First-principles data

Calculations on TiPd3Au2 (Cmmm, orthorhombic) with r²SCAN yield a volume per atom of 15.7 Å³/atom.

Calculations on PdSO4 (palladium sulfate) (P42/m, tetragonal) with r²SCAN shifted to the HSE06 gap yield a refractive index at 589 nm (E ⊥ c) of 1.87 and a refractive index along the c axis at 589 nm of 2.10.